Calculations on the (100) facet of AlGaInN$_3$ (P2$_1$, No. 4) (9.8 Å film) with GGA-PBEsol yield an EA of 4.1 eV.

With HSE03, we obtain for a sheet of CaMg2I6 (C2/m) (2 layers) an EA of 2.5 eV.